{"formula": "Ba5Ag2Ga", "sg": "I4/mcm", "xc": "r2SCAN", "mean Ba Bader volume [Å³]": 36.9, "mean Ag Bader volume [Å³]": 40.7, "mean Ga Bader volume [Å³]": 56.9}
{"formula": "La3Pt4Zn7", "sg": "C2/m, #12", "xc": "r2SCAN", "mean La Bader volume [Å³]": 20.7, "mean Pt Bader volume [Å³]": 25.0, "mean Zn Bader volume [Å³]": 15.1}
{"formula": "Rb2CuAuI6", "sg": "C2/m, #12", "xc": "r²SCAN+rVV10", "mean Rb Bader volume [Å³]": 31.0, "mean Cu Bader volume [Å³]": 15.6, "mean Au Bader volume [Å³]": 22.9, "mean I Bader volume [Å³]": 46.8}
{"formula": "Cu3S2Cl2", "sg": "P2/m, #10", "xc": "r2SCAN", "mean Cu Bader volume [Å³]": 12.8, "mean S Bader volume [Å³]": 19.9, "mean Cl Bader volume [Å³]": 24.4}
{"formula": "Ba3Mg", "sg": "Cmcm, #63", "xc": "r2SCAN", "mean Ba Bader volume [Å³]": 47.5, "mean Mg Bader volume [Å³]": 67.5}
{"formula": "Ru2HfSb", "sg": "P4/mmm", "xc": "r2SCAN", "mean Ru Bader volume [Å³]": 18.0, "mean Hf Bader volume [Å³]": 12.4, "mean Sb Bader volume [Å³]": 18.1}
{"formula": "TaCo3", "sg": "R-3m, #166", "xc": "r2SCAN", "mean Ta Bader volume [Å³]": 12.4, "mean Co Bader volume [Å³]": 11.7}
{"formula": "BaCeTi2O5", "sg": "P4/mmm, #123", "xc": "r²SCAN+U", "mean Ba Bader volume [Å³]": 21.1, "mean Ce Bader volume [Å³]": 18.0, "mean Ti Bader volume [Å³]": 10.1, "mean O Bader volume [Å³]": 12.3}
{"formula": "Sc6BBi2", "sg": "Fm-3m, #225", "xc": "r2SCAN", "mean Sc Bader volume [Å³]": 15.3, "mean B Bader volume [Å³]": 21.4, "mean Bi Bader volume [Å³]": 42.6}
{"formula": "Nb3Mo5", "sg": "Im-3m", "xc": "r2SCAN", "mean Nb Bader volume [Å³]": 14.7, "mean Mo Bader volume [Å³]": 17.4}
{"formula": "LaZnIn2", "sg": "Cmcm, #63", "xc": "r2SCAN", "mean La Bader volume [Å³]": 25.1, "mean Zn Bader volume [Å³]": 19.7, "mean In Bader volume [Å³]": 27.5}
{"formula": "Zr2TiIn", "sg": "C2/m, #12", "xc": "r2SCAN", "mean Zr Bader volume [Å³]": 20.2, "mean Ti Bader volume [Å³]": 17.0, "mean In Bader volume [Å³]": 28.2}
{"formula": "La3Ru4P4", "sg": "Immm", "xc": "r2SCAN", "mean La Bader volume [Å³]": 20.1, "mean Ru Bader volume [Å³]": 18.4, "mean P Bader volume [Å³]": 17.6}
{"formula": "rhombohedral neodymium oxyfluoride", "sg": "R-3m, #166", "xc": "r2SCAN", "mean Nd Bader volume [Å³]": 16.3, "mean O Bader volume [Å³]": 15.1, "mean F Bader volume [Å³]": 13.5}
{"formula": "TiRh2Ir", "sg": "P4/mmm, #123", "xc": "r2SCAN", "mean Ti Bader volume [Å³]": 8.7, "mean Rh Bader volume [Å³]": 15.1, "mean Ir Bader volume [Å³]": 17.4}
{"formula": "Li2AgCuS2", "sg": "Ibam", "xc": "r2SCAN", "mean Li Bader volume [Å³]": 3.5, "mean Ag Bader volume [Å³]": 20.1, "mean Cu Bader volume [Å³]": 17.0, "mean S Bader volume [Å³]": 28.7}